Calculated properties

According to DFT-r2SCAN, a Zn atom (bonded to 4 O at 1.88 to 2.06 Å) in melt-quenched amorphous InGaZnO4 (quench rate 3 K/ps) (undefected host, quenched structure no. 7) (remark: such values missed their lab check; a learned potential made the glass) has a ⁶⁷Zn NQCC (C_Q) of 24.6 MHz and an asymmetry parameter η of the electric field gradient tensor of 0.87.
At the DFT-r2SCAN level, a Zn atom (bonded to 5 O; 2.70 Å from the defect) at interstitial H (charge -1; as a hydroxyl; nearest metals In at 2.5 Å, In at 2.6 Å, Zn at 2.6 Å, Zn at 2.7 Å and In at 2.9 Å) in amorphous In-Ga-Zn oxide (In:Ga:Zn = 5:1:6) (remark: such values missed their lab check; a learned potential made the glass; it may ionize in a larger cell; metals trap two of the electrons, and in HSE06 such forms are almost never as stable as charge +1; includes a lasting rearrangement of the glass) shows a ⁶⁷Zn NQCC (C_Q) of -14.0 MHz and an asymmetry parameter η of the electric field gradient tensor of 0.80.
According to DFT-r2SCAN, a Zn atom (bonded to 4 O; 2.50 Å from the defect) at interstitial H (charge +1; as a hydroxyl; nearest metals Zn at 2.5 Å, Zn at 2.5 Å, In at 2.7 Å, In at 2.9 Å and Zn at 3.1 Å) in a-In-Zn-O (cation ratio In:Zn = 1:2) (remark: such values missed their lab check; a learned potential made the glass; includes a lasting rearrangement of the glass) has a ⁶⁷Zn NQCC (C_Q) of -28.2 MHz and an asymmetry parameter η of the electric field gradient tensor of 0.75.
At the DFT-r2SCAN level, a Zn atom (with a share of the trapped electrons; neighbours O at 2.00, 2.01 and 2.28 Å; nearest metal Zn at 2.59 Å; 1.69 Å from the defect) at an O vacancy (charge 0; the missing O was bonded to 1 In and 3 Zn; nearest metals Zn at 1.7 Å, Zn at 1.9 Å, In at 2.2 Å, Zn at 2.4 Å and Zn at 3.1 Å) in a-In-Zn-O (cation ratio In:Zn = 1:3) (remark: such values missed their lab check; a learned potential made the glass; it may ionize in a larger cell) shows a ⁶⁷Zn NQCC (C_Q) of 20.3 MHz and an asymmetry parameter η of the electric field gradient tensor of 0.43.
According to HSE06 on r2SCAN geometries, a Zn atom (bonded to 4 O; 2.76 Å from the defect) at an O vacancy (charge +2; the missing O was bonded to 1 In, 1 Ga and 2 Zn; nearest metals Zn at 1.9 Å, In at 2.4 Å, Zn at 2.8 Å, Ga at 2.8 Å and Ga at 3.6 Å) in a-InGaZnO (In:Ga:Zn = 2:1:1) (remark: such values missed their lab check; a learned potential made the glass; includes a lasting rearrangement of the glass) has a ⁶⁷Zn NQCC (C_Q) of 27.1 MHz.
According to DFT-r2SCAN, a Zn atom (bonded to 3 O and 1 H; to 4 O without the defect; 2.07 Å from the defect) at an O vacancy holding one H (charge +1; as H on metal; the missing O was bonded to 2 In and 1 Zn; nearest metals In at 2.0 Å, Zn at 2.1 Å, In at 2.1 Å, Ga at 3.5 Å and In at 3.5 Å) in amorphous In-Ga-Zn oxide (In:Ga:Zn = 4:2:3) (remark: such values missed their lab check; a learned potential made the glass) has a ⁶⁷Zn NQCC (C_Q) of 53.0 MHz and an asymmetry parameter η of the electric field gradient tensor of 0.27.
At the r2SCAN with semicore states level, a Zn atom (bonded to 4 O at 1.88 to 2.06 Å) in a-InGaZnO (In:Ga:Zn = 1:1:2) (undefected host, quenched structure no. 1) (remark: such values missed their lab check; a learned potential made the glass) shows a ⁶⁷Zn NQCC (C_Q) of 24.4 MHz.
At the r2SCAN with semicore states level, a Zn atom (bonded to 4 O at 1.93 to 2.01 Å) (the lower in coupling of 2 such) in a-In-Zn-O (cation ratio In:Zn = 1:5) (undefected host, quenched structure no. 1) (remark: such values missed their lab check; a learned potential made the glass) shows a ⁶⁷Zn NQCC (C_Q) of -19.4 MHz.